ωB97M-V/SMD//B3LYP-D4 predicts that acetic acid-induced W–O scission in WO2(OH)-OWO2OH (a cluster mimicking WO3) in aqueous medium (extra explicit waters: 3, etchant: 1 M, path: new group binds to the metal first) (remark: this method missed its lab check; the metal has fewer neighbors than in many solids, so may react far more easily than its film; the metal may hold too few waters; ωB97M-V's barriers on metals are below measured ones; forms with a further bridge, which can be much lower, were left out) has a gas-phase electronic part of the Gibbs energy barrier at 25 °C of -86.5 kJ/mol, a continuum solvation part of the Gibbs energy barrier at 25 °C of 137.7 kJ/mol, a zero-point part of the Gibbs energy barrier at 25 °C of -7.8 kJ/mol, a thermal enthalpy part of the Gibbs energy barrier at 25 °C of -0.4 kJ/mol and an entropic (-TΔS) part of the Gibbs energy barrier at 25 °C of -0.6 kJ/mol.
PBEsol + defect scattering theory gives C at a vacancy of Pd near Pd on Al's site in Pd2Al3 [P-3m1] (replacing one 2d Al atom) (remark: not checked against measurements; less reliable, as a host atom has left its site) a residual resistivity in the dilute limit (averaged over directions) of 40.5 μΩ cm per at.%.